1. shandite-type Co3Sn2S2: GGA-PBEsol a 5.290 angstrom, lattice parameter c 12.98 angstrom, theoretical density 7.574 g/cm^3, mean distance to the closest neighbouring atom 2.282 angstrom, shortest center-to-vertex distance in the Sn coordination polyhedron 2.645 angstrom, maximum first-shell Sn–neighbour separation r_max 2.833 angstrom [observed: a = 5.371 Å (rhombohedral), density 7.23 g/cm³ (rhombohedral, calculated from lattice parameters)]
2. ordered RuSi0.5Ge0.5 (P21): r²SCAN a 4.773 angstrom, b-axis length 4.781 angstrom, lattice parameter c 4.791 angstrom, theoretical density 9.201 g/cm^3, mean distance to the closest neighbouring atom 2.410 angstrom, conventional unit-cell parameter β 90.98 deg
3. Co3Ni (R-3m), under biaxial strain of +3% in the (0001) plane: GGA-PBEsol a 2.521 angstrom, lattice parameter c 23.65 angstrom, theoretical density 9.016 g/cm^3, mean distance to the closest neighbouring atom 2.444 angstrom, shortest center-to-vertex distance in the Co coordination polyhedron 2.439 angstrom, maximum first-shell Co–neighbour separation r_max 2.521 angstrom
4. LaClAt2 (R3m): HSE06+D3 a 4.867 angstrom, lattice parameter c 23.38 angstrom, theoretical density 6.175 g/cm^3, mean distance to the closest neighbouring atom 3.183 angstrom
5. Zr2PdSi2 (Immm), +2% [010] uniaxial strain: r²SCAN a 3.781 angstrom, b-axis length 5.515 angstrom, lattice parameter c 8.222 angstrom, theoretical density 6.683 g/cm^3, mean distance to the closest neighbouring atom 2.567 angstrom, shortest center-to-vertex distance in the Pd coordination polyhedron 2.452 angstrom
6. ordered In0.4Ga0.6As0.4Sb0.6 (R3m): r²SCAN a 4.331 angstrom, lattice parameter c 53.20 angstrom, theoretical density 5.498 g/cm^3, mean distance to the closest neighbouring atom 2.611 angstrom, shortest center-to-vertex distance in the In coordination polyhedron 2.651 angstrom, maximum first-shell In–neighbour separation r_max 2.819 angstrom
7. Rh7Al (Fm-3m): r²SCAN a 7.596 angstrom, theoretical density 11.33 g/cm^3, mean distance to the closest neighbouring atom 2.686 angstrom, shortest center-to-vertex distance in the Rh coordination polyhedron 2.686 angstrom, maximum first-shell Rh–neighbour separation r_max 2.686 angstrom
8. Ti5Mg2 (C2/m), +1.5% [010] uniaxial strain: r²SCAN a 9.525 angstrom, b-axis length 4.153 angstrom, lattice parameter c 6.505 angstrom, theoretical density 3.756 g/cm^3, mean distance to the closest neighbouring atom 2.882 angstrom, shortest center-to-vertex distance in the Mg coordination polyhedron 2.877 angstrom